Simulation summary

Crystal & Symmetry & Case & Theory & Remark & ⁹¹Zr Fermi contact term A$_{iso}$ [MHz] \\
\hline
monoclinic ZrO2 & P21/c & S on O's site, charge -1, spin 1/2, on the O site with 3 Zr at a mean 2.09 Å, about C1 symmetry, nucleus: Zr with 7 O at 2.06 to 2.30 Å, 5.63 Å from the atom with the most spin & PBEsol on HSE06 geometries & hardly checked against measurements for such a metal; much of the isotropic part may be the PAW potential's error; the isotropic part is numerically unsure by about 3 MHz; the orbital term is left out, and may be large; the isotropic part lacks core polarization & -6.00 \\